{"formula": "reaction MoBr* + H* → Mo* + HBr* on Si-terminated hexagonal MoSi2(10-11)", "xc": "rev-vdW-DF2", "remark": "this method missed its lab check; the saddle is mainly another motion than the bond's breaking", "E_a relative to separately adsorbed reactants [eV]": 2.44}